* ordered Si0.5Ge0.5 (F-43m), silicon recoil atom, T = 0 K, N = 144 atoms, CN = 4 (Ge), PKA direction [0.34 0.92 -1], 49° off the PKA→Ge bond vector, impact parameter b = 1.0 Å to Si 3.8 Å ahead: r²SCAN molecular dynamics (remark: not checked against measurements; from the kinematics of one head-on collision with a free atom) threshold Xe ion energy for any lasting displacement damage 17.9 eV, minimum electron kinetic energy to reach the recoil threshold for any residual lattice damage 119 keV
* HfO2, oxygen recoil atom, monoclinic baddeleyite structure, axes a < b < c, β = 99°, bonded to 4 Hf, 192-atom cell at 0 K, kicked about 3° off the line of one of its bonds, towards that neighbour, 3° from pointing at a bonded neighbour, 53° from the c axis, on a line that passes 0.1 Å from the Hf atom 2.1 Å ahead: r²SCAN molecular dynamics (remark: this method missed its lab check in oxides; the pseudopotentials are a few % off in the closest collision; from the kinematics of one head-on collision with a free atom) threshold Xe ion energy for any lasting displacement damage 88.3 eV, minimum electron kinetic energy to reach the recoil threshold for any residual lattice damage 207 keV
* Ge (Fd-3m), germanium recoil atom, T = 0 K, 144 atoms, CN = 4 (Ge), initial velocity along [-1 -0.32 -0.49], 54° off the PKA→bonded neighbor vector, impact parameter b = 0.6 Å to Ge 4.7 Å ahead: r²SCAN molecular dynamics (remark: not checked against measurements; from the kinematics of one head-on collision with a free atom) threshold Xe ion energy for any lasting displacement damage 14.9 eV, minimum electron kinetic energy to reach the recoil threshold for any residual lattice damage 340 keV
* Si (Fd-3m), silicon recoil atom, T = 0 K, 144 atoms, CN = 4 (Si), initial velocity along [-0.33 -0.95 -1], 49° off the PKA→bonded neighbor vector, impact parameter b = 0.9 Å to Si 3.7 Å ahead: r²SCAN molecular dynamics (remark: not checked against measurements; may be too low, as the damage wasn't relaxed; from the kinematics of one head-on collision with a free atom) threshold Xe ion energy for any lasting displacement damage 19.6 eV, minimum electron kinetic energy to reach the recoil threshold for any residual lattice damage 129 keV
* MgO (Fm-3m), recoiling O atom, bonded to 6 Mg, 184-atom cell at 0 K, kicked about 3° off [110], 44° from pointing at a bonded neighbour, on a line that passes 0.2 Å from the O atom 3.0 Å ahead: r²SCAN molecular dynamics (remark: this method missed its lab check in oxides; from the kinematics of one head-on collision with a free atom) threshold Xe ion energy for any lasting displacement damage 50.9 eV, minimum electron kinetic energy to reach the recoil threshold for any residual lattice damage 128 keV
* Si3N4, nitrogen recoil atom, β-Si3N4-type cell of 182 atoms at 0 K, struck atom on a triad axis and bound to 3 Si atoms, momentum transfer ∥ [0.03 -0.27 0.24 1], 41° from the direction toward a bonded atom, along a line at a perpendicular distance of 0.9 Å from the N atom 2.7 Å in front: r²SCAN molecular dynamics (remark: not checked against measurements; from the kinematics of one head-on collision with a free atom) threshold Xe ion energy for any lasting displacement damage 47.1 eV, minimum electron kinetic energy to reach the recoil threshold for any residual lattice damage 95.7 keV